Simulation summary

DFT (r2SCAN) predicts that SrIn5Pd2 (Immm) has a density ρ of 7.686 g/cm^3, a mean distance to the closest neighbouring atom of 2.772 Å, an a-axis length of 4.367 Å, a lattice parameter b of 8.020 Å, a c-axis length of 10.79 Å and a mean interatomic distance between indium and its 2 nearest neighbouring atoms of 2.746 Å.
DFT (r2SCAN) gives VNb2 (I4/mmm) a density ρ of 7.958 g/cm^3, a mean distance to the closest neighbouring atom of 2.738 Å, an a-axis length of 3.191 Å, a c-axis length of 9.701 Å and a mean bond length between the Nb site and its 8 nearest neighbours of 2.796 Å.
DFT (r2SCAN) gives NbRu3Co2 (P-6m2) a density ρ of 10.55 g/cm^3, a mean distance to the closest neighbouring atom of 2.575 Å, an a-axis length of 2.702 Å, a c-axis length of 12.80 Å and a mean bond length between the Nb site and its 12 nearest neighbours of 2.763 Å.
DFT-PBEsol gives ZnHfN2 (I41/amd) a density ρ of 10.15 g/cm^3, a mean distance to the closest neighbouring atom of 2.175 Å, an a-axis length of 4.336 Å, a c-axis length of 9.465 Å and a mean bond length between the Zn site and its 6 nearest neighbours of 2.298 Å.
DFT (r2SCAN) gives Lu2AgP2O (C2/m) a density ρ of 8.375 g/cm^3, a mean distance to the closest neighbouring atom of 2.296 Å, an a-axis length of 14.61 Å, a lattice parameter b of 3.975 Å, a c-axis length of 10.16 Å and an angle β between the conventional lattice vectors a and c of 133.9 °.
DFT-PBEsol gives AgPdO2 (Pmmm) a density ρ of 7.638 g/cm^3, a mean distance to the closest neighbouring atom of 2.036 Å, an a-axis length of 2.988 Å, a lattice parameter b of 3.335 Å, a c-axis length of 5.374 Å and a mean bond length between the Pd site and its 4 nearest neighbours of 1.996 Å.
DFT (r2SCAN) gives Ni2Cd3 (P-3m1) a density ρ of 8.763 g/cm^3, a mean distance to the closest neighbouring atom of 2.588 Å, an a-axis length of 4.347 Å, a c-axis length of 5.265 Å and a mean bond length between the Ni site and its 11 nearest neighbours of 2.729 Å.
DFT (r2SCAN) predicts that GaGe3C3N (Pm) has a density ρ of 5.946 g/cm^3, a mean distance to the closest neighbouring atom of 1.955 Å, an a-axis length of 5.275 Å, a lattice parameter b of 3.213 Å, a c-axis length of 5.564 Å and an angle β between the conventional lattice vectors a and c of 90.08 °.
DFT (r2SCAN) predicts that Zn4SSe2Te (C2/m) has a density ρ of 6.126 g/cm^3, a mean distance to the closest neighbouring atom of 2.563 Å, an a-axis length of 12.71 Å, a lattice parameter b of 3.761 Å, a c-axis length of 6.677 Å and an angle β between the conventional lattice vectors a and c of 100.3 °.
DFT-PBEsol predicts that Gd3C (Immm) has a density ρ of 7.996 g/cm^3, a mean distance to the closest neighbouring atom of 2.466 Å, an a-axis length of 3.563 Å, a lattice parameter b of 5.010 Å, a c-axis length of 11.26 Å and a mean bond length between the Gd site and its 2 nearest neighbours of 2.470 Å.
DFT (r2SCAN) predicts that Al7P4Sb2As (P1) has a density ρ of 3.240 g/cm^3, a mean distance to the closest neighbouring atom of 2.422 Å, an a-axis length of 6.968 Å, a lattice parameter b of 6.979 Å, a c-axis length of 6.981 Å and a mean interatomic distance between antimony and its 4 nearest neighbouring atoms of 2.627 Å.
DFT (r2SCAN) gives TaNiIr2 (I-4m2) a density ρ of 18.36 g/cm^3, a mean distance to the closest neighbouring atom of 2.676 Å, an a-axis length of 3.784 Å, a c-axis length of 7.881 Å and a mean bond length between the Ni site and its 12 nearest neighbours of 2.713 Å.
hybrid DFT (HSE06) gives RbK4AgSb2 (R-3m) a density ρ of 3.191 g/cm^3, a mean distance to the closest neighbouring atom of 3.279 Å, an a-axis length of 6.023 Å, a c-axis length of 29.48 Å and a mean bond length between the Ag site and its 2 nearest neighbours of 2.681 Å.
r2SCAN+D3(BJ) predicts that InSeS2 (P1) has a density ρ of 4.118 g/cm^3, a mean distance to the closest neighbouring atom of 2.328 Å, an a-axis length of 3.973 Å, a lattice parameter b of 6.691 Å, a c-axis length of 8.529 Å and a mean interatomic distance between selenium and its 2 nearest neighbouring atoms of 2.330 Å.
DFT (r2SCAN) gives BaMnSnSb (Cmcm) a density ρ of 5.951 g/cm^3, a mean distance to the closest neighbouring atom of 2.988 Å, an a-axis length of 5.016 Å, a lattice parameter b of 18.68 Å, a c-axis length of 5.154 Å and a mean bond length between the Mn site and its 5 nearest neighbours of 2.798 Å.
DFT (r2SCAN) gives Ti3NbCo4Ni2Al2 (Cm) a density ρ of 6.932 g/cm^3, a mean distance to the closest neighbouring atom of 2.486 Å, an a-axis length of 8.330 Å, a lattice parameter b of 5.742 Å, a c-axis length of 6.793 Å and an angle β between the conventional lattice vectors a and c of 108.4 °.